Simulation summary

Ru (P63/mmc), C-F pair (interstitial C and F off-centre on a vacant Ru site), 96-site supercell, 3.54 Å apart, sharing no host neighbours, C beside 6 Ru, F beside 3 Ru
functional: r2SCAN
off-centre shift of fluorine relative to its lattice site: 0.71 Å